1. CaBiAlTiO₆ (No. 7): r²SCANh computed band-gap energy 3.48 eV
2. Pb₃MoO₆ (No. 11): r²SCAN with the gap of HSE06, with independent particles extinction coefficient κ of the film at a wavelength of 193 nm 1.38, index of refraction of the film at 193 nm 2.27
3. lithium thioindate (LiInS₂) (No. 227): DFT-r2SCAN modulus of elasticity in shear 38 GPa, Young's modulus E 93 GPa
4. Sc₂HfB₆ (No. 166): r²SCAN+rVV10 magnetic moment per atom 0.00 μ_B/atom